With r2SCAN+rVV10, we obtain for Br substituting for O (site 2 of 3) in WAlO4 (space group C2/m) (1 in 24) a net spin moment of the cell of 1 μB and a largest spin moment on one atom of 0.179 μB.
With BLYP, we obtain for In substituting for Pt (next to 3 S and 3 Se) in a sheet of VPt3S4Se4 (1 in 9) a net spin moment of the cell of 2.013 μB and a largest spin moment on one atom of 0.919 μB.
Calculations on a neutral missing F atom (3-fold site) in monoclinic LaBaF5 (space group C2/c, #15) (periodic cell with 28 atoms) with r²SCAN yield a net spin moment of the cell of 1 μB and a largest spin moment on one atom of 0.095 μB.
With PBEsol, we obtain for Bi replacing Be in zinc-blende beryllium monosulfide (space group F-43m, #216) (3.7% Bi doping) (remark: doubtful: the moment doesn't fit the electron count, so bands are partly filled on this k-mesh) a net spin moment of the cell of 0.548 μB and a largest spin moment on one atom of 0.058 μB.
With PBEsol, we obtain for Bi replacing Ge in orthorhombic germanium(IV) oxide (space group Ima2, #46) (sublattice concentration 1/12) a net spin moment of the cell of 1 μB and a largest spin moment on one atom of 0.292 μB.
Calculations on a neutral In interstitial in rhombohedral MnIn4CuSe8 (space group R3m, #160) (periodic cell with 28 atoms) with HSE12s yield a net spin moment of the cell of 9.595 μB and a largest spin moment on one atom of 4.558 μB.
With r²SCAN, we obtain for Zn replacing Mn in tetragonal MnCsF4 (space group P4/n, #85) (sublattice concentration 1/4) a net spin moment of the cell of 11 μB and a largest spin moment on one atom of 3.313 μB.
Calculations on Ta replacing Ag in delafossite silver indium oxide (sublattice concentration 1/7) with r²SCAN yield a net spin moment of the cell of 2.074 μB.
With r²SCAN, we obtain for a neutral missing Sb atom (site 1 of 3) in rhombohedral Ga3In4Sb7 (space group R3, #146) (periodic cell with 28 atoms) (remark: doubtful) a net spin moment of the cell of 0.250 μB and a largest spin moment on one atom of 0.044 μB.
With r2SCAN+D3(BJ), we obtain for Br replacing I in trigonal VZrI6 (space group P-31m, #162) (sublattice concentration 1/18) (remark: not the ground state) a net spin moment of the cell of 9 μB and a largest spin moment on one atom of 2.646 μB.
With r²SCAN, we obtain for Fe replacing Al in paraelectric barium aluminum oxide (8.33% Fe doping) a net spin moment of the cell of 4.999 μB and a largest spin moment on one atom of 3.989 μB.
Calculations on a neutral H interstitial in YScAs2O8 (space group I-4m2) (36-atom cell) with r2SCAN+rVV10 yield a net spin moment of the cell of 1 μB and a largest spin moment on one atom of 0.208 μB.